Simulation summary

Formula  Symmetry  Functional  Average volume per atom [A^3/atom]
VIr2B2  Cc  r2SCAN meta-GGA  11